Calculated properties

| Compound | Space group | System | Theory | Remark | Result |
|---|---|---|---|---|---|
| β-trisilicon tetranitride | P6₃/m, No. 176 | silicon-site carbon (C_Si), net magnetization 1 μB (q = -3), 0 μB (q = -4) | DD-r2SCAN | one charge is never the lowest (negative U); it has rearranged away from the named sites; the same atoms are lower as another defect; an unsure charge correction; such values missed their lab check | vertical photoionization energy for electron emission from charge state -4 3.27 eV; vertical transition energy for radiative hole capture, initial charge state -4 3.68 eV |
| monoclinic gallia | - | oxygen-site fluorine next to the gallium vacancy (F_O–V_Ga), with the Ga site 4-coordinated by O (⟨d⟩ = 1.84 Å) and the O site 3-coordinated by Ga (⟨d⟩ = 1.91 Å), net spin moment 3 μ_B at q = +1, 2 μ_B at q = 0, q = +1 metastable | HISS | the host also self-traps holes; such values missed their lab check | vertical optical ionization energy, hole to the valence band, initial charge state +1 2.75 eV |
| ordered Hf₀.₅Zr₀.₅O₂ | Pc, No. 7 | hafnium-site gallium next to the oxygen vacancy (Ga_Hf–V_O), O site, CN = 2 Hf + 1 Zr, ⟨d⟩ = 2.11 Å, M = 1 μB (q = +2) and 0 μB (q = +1) | r2SCAN | one charge would lose its carrier to a band; the host also self-traps holes; such energies were too low in their lab check | vertical optical ionization energy, hole to the valence band, initial charge state +2 1.02 eV |
| c-indium sesquioxide | - | indium-site manganese (Mn_In), indium site having 6 oxygen neighbours, mean distance 2.19 Å, excess of spin-up over spin-down worth 3 μB at charge +1 and 4 μB at charge 0, charge +1 relaxed to a metastable form | HSE06 | such energies were too low in their lab check | vertical photoionization energy for electron emission from charge state 0 2.25 eV |
| α-quartz SiO2 | P3221 | vacancy of Si next to interstitial H, net spin 0 μB at charge -1 and 1 μB at charge -2 | r2SCAN | a lower electronic state was found; one charge is never the lowest (negative U); such energies were too low in their lab check | vertical photoionization energy for electron emission from charge state -2 5.32 eV; vertical transition energy for radiative hole capture, initial charge state -2 1.29 eV |
| rutile TiO2 | P42/mnm | Pt on Ti's site, net spin 2 μB at charge +2 and 1 μB at charge +1 | DD-r2SCAN | the spin is unsure; depends on the cell's size; the host also self-traps holes; such values missed their lab check | vertical optical ionization energy, hole to the valence band, initial charge state +2 1.50 eV |
| monoclinic hafnium dioxide | - | hafnium-site titanium next to interstitial nitrogen (Ti_Hf–Nᵢ), M_tot = 0 μ_B at q = +3, M_tot = 1 μ_B at q = +2, metastable state at q = +3 | HSE06 | the host also self-traps holes; such energies were too low in their lab check | vertical optical ionization energy, hole to the valence band, initial charge state +3 2.72 eV |
| alpha-aluminium oxide | R-3c, No. 167 | interstitial copper (Cuᵢ), net magnetization 0 μB (q = +1), 1 μB (q = 0) | DD-r2SCAN | one charge is never the lowest (negative U); such values missed their lab check | vertical photoionization energy for electron emission from charge state 0 3.43 eV; vertical transition energy for radiative hole capture, initial charge state 0 6.71 eV |